Calculated properties

With r2SCAN+rVV10, we obtain for K3Bi3SnTe8 in R-3m, no. 166 a mean Bader charge (K) of 0.79 e, a mean Bader charge (Bi) of 0.88 e, a mean Bader charge (Sn) of 0.95 e and a mean Bader charge (Te) of -0.75 e.

With r2SCAN meta-GGA, we obtain for BaLaMg2 in P4/mmm, no. 123 an interband ε2 (0.5 eV) of 52, an interband ε2 (0.75 eV) of 42, an interband ε2 (1 eV) of 26, an interband ε2 (1.25 eV) of 20, an interband ε2 (1.5 eV) of 18 and an interband ε2 (2 eV) of 14.

Calculations on K2AmCl6 in P2_1/c, no. 14 with r2SCAN+rVV10 yield a volume of 29.4 Å³ per atom.

Calculations on Sr3ZnIn in Cmcm with r2SCAN meta-GGA yield a reflectance (450 nm) of 58 %, a reflectance (550 nm) of 56 %, a reflectance (633 nm) of 64 % and a reflectance (650 nm) of 65 %.

With r2SCAN+rVV10, we obtain for C3H10Br3NSn in P2_1, no. 4 an energy of formation of -0.38 eV per atom.

Calculations on Sc2TeO6 in P321 with r2SCAN meta-GGA yield a shear modulus of 73.1 GPa, a Young's modulus of 191 GPa, a Poisson ratio of 0.31, a density of 4.88 g/cm³, a hydrostatic bulk modulus of 167 GPa and a universal anisotropy index of 0.15.

Calculations on MgAu4Al2 in P6_3/mmc, no. 194 with r2SCAN meta-GGA yield a field gradient Vzz (Mg) of 2.69 ×10²¹ V/m², a field gradient's asymmetry (Mg) of 0.00, a quadrupole coupling size (Mg) of 12.9 MHz, a highest NQR line (Mg) of 3.88 MHz, a field gradient Vzz (Al) of -1.86 ×10²¹ V/m² and a field gradient's asymmetry (Al) of 0.00.

With r2SCAN meta-GGA, we obtain for Y6IrS5 in C2/m, no. 12 a shear modulus of 49.4 GPa, a Young's modulus of 123 GPa, a Poisson ratio of 0.24, a density of 5.56 g/cm³, a hydrostatic bulk modulus of 78.2 GPa and a universal anisotropy index of 0.34.

Calculations on YPt2Ge3 in C2/m with r2SCAN meta-GGA yield an interband ε2 (3 eV) of 16 and an interband ε2 (5 eV) of 8.7.

With r2SCAN meta-GGA, we obtain for TaNiPdPt in I-4m2 an electrons per atom (filled shells, Pt 5d) of 8.9 and a band centre from the Fermi level (filled shells, Pt 5d) of -4.18 eV.

With r2SCAN+rVV10, we obtain for C12H24AgI3S6 in C2/m a field gradient Vzz (Ag) of 6.01 ×10²¹ V/m² and a field gradient's asymmetry (Ag) of 0.12.

Calculations on SrB2Se4 in Cc, no. 9 with r2SCAN meta-GGA yield a distance to the next valence band of 0.19 eV.

Calculations on RbGaCl3 in P2_1/c, no. 14 with r2SCAN+rVV10 yield a volume of 30.9 Å³ per atom.

Calculations on Y8CSe4S3 in R-3m with r2SCAN meta-GGA yield a states at the Fermi level per eV per atom of its element (Y 4d) of 0.55, a states at the Fermi level per eV per atom of its element (C 2p) of 0.061, a states at the Fermi level per eV per atom of its element (Se 4p) of 0.069 and a states at the Fermi level per eV per atom of its element (S 3p) of 0.048.

With r2SCAN meta-GGA, we obtain for Ca5ScMg6 in Immm, no. 71 a shear modulus of 17.6 GPa, a Young's modulus of 43.9 GPa, a Poisson ratio of 0.25, a density of 1.82 g/cm³, a hydrostatic bulk modulus of 29.4 GPa and a universal anisotropy index of 2.9.

With r2SCAN meta-GGA, we obtain for Na2Ni2TiS4 in C2/m, no. 12 a mean Bader basin volume (Na) of 9.1 Å³, a mean Bader basin volume (Ni) of 11.5 Å³, a mean Bader basin volume (Ti) of 9.2 Å³ and a mean Bader basin volume (S) of 25.4 Å³.

Calculations on K2TlHgBr5 in Cmc2_1, no. 36 with r2SCAN+rVV10 yield an electrons per atom (filled shells, K 3p) of 6.0, a band centre from the valence band top (filled shells, K 3p) of -12.68 eV, an electrons per atom (filled shells, Tl 6s) of 1.9, a band centre from the valence band top (filled shells, Tl 6s) of -3.70 eV, an electrons per atom (filled shells, Tl 6p) of 0.9 and an electrons per atom (filled shells, Hg 5d) of 10.

With r2SCAN meta-GGA, we obtain for Sc4MgRh3 in P4/mmm, no. 123 an elastic constant (C11) of 165 GPa, an elastic constant (C12) of 84.9 GPa, an elastic constant (C13) of 98.0 GPa, an elastic constant (C33) of 130 GPa, an elastic constant (C44) of 50.3 GPa and an elastic constant (C66) of 26.6 GPa.

With r2SCAN meta-GGA, we obtain for Mn3Sn in Fm-3m, no. 225 a theoretical band gap of 0.00 eV. Experimentally, Mn3Sn (P63/mmc) has a band gap of 0 eV (a metal, no gap).

Calculations on ZnAl2(SeO3)4 in Pc, no. 7 with r2SCAN meta-GGA yield an elastic constant (C46) of 0.8 GPa.

Calculations on CaEuAu2Sb2 in P3m1, no. 156 with r2SCAN+rVV10 yield an energy of formation of -0.95 eV per atom.

Calculations on Cs3Pm2DySe6 in C2/m with r2SCAN+rVV10 yield a hole mass (along a) of 0.57 m_e, a hole mass (along b) of 0.57 m_e and a hole mass (normal to the ab plane) of 3.7 m_e.

With r2SCAN meta-GGA, we obtain for RaZn2P2 in I4/mmm a nearest neighbours (Zn–P) of 2.47 Å and a nearest neighbours (Ra–P) of 3.47 Å.

With r2SCAN+rVV10, we obtain for BaCeCuTe3 in Cmcm, no. 63 an energy above hull of 0.0 meV/atom, a cohesive energy of 4.52 eV/atom, a density of 6.14 g/cm³ and a formation energy with spin-orbit coupling of -1.472 eV/atom.

With r2SCAN meta-GGA, we obtain for M'-fergusonite EuTaO4 an electrons per atom (filled shells, Eu 5d) of 1.1, a band centre from the valence band top (filled shells, Eu 5d) of -3.01 eV, an electrons per atom (filled shells, Eu 4f) of 6.2, a band centre from the valence band top (filled shells, Eu 4f) of -0.75 eV, an electrons per atom (filled shells, Ta 5d) of 2.3 and a band centre from the valence band top (filled shells, Ta 5d) of -3.62 eV.

Calculations on K2NaErCl6 in P2_1/c, no. 14 with r2SCAN+rVV10 yield a mean electron mass of 9.90 electron masses.

Calculations on C4H3BrN2O in P2_1/c, no. 14 with HSE06 hybrid DFT yield a theoretical band gap of 3.39 eV.

Calculations on Rb3SeF in Pm-3m with r2SCAN+rVV10 yield an energy above hull of 0.0 meV/atom, a cohesive energy of 3.15 eV/atom and a density of 3.90 g/cm³.

Calculations on Ca2AuGa3 in Fmmm, no. 69 with r2SCAN meta-GGA yield an energy of formation of -0.66 eV per atom.

With r2SCAN meta-GGA, we obtain for MgPtZn4 in P6/mmm, no. 191 a resistivity times mean free path along worst axis of 16.8 ×10⁻¹⁶ Ω m².

Calculations on Zr2NiP in P2_1/m, no. 11 with r2SCAN meta-GGA yield a permittivity at 633 nm (ε1) of 3.4 and a permittivity at 633 nm (ε2) of 16.

With r2SCAN+rVV10 shifted to the HSE06 gap, we obtain for BSCl in Pnma, no. 62 a refractive index at long wavelengths of 2.12, an electronic permittivity of 4.48, a refractive index at 589 nm of 2.17, a birefringence at long wavelengths of 0.095, a birefringence at 589 nm of 0.112 and a Abbe number of 30.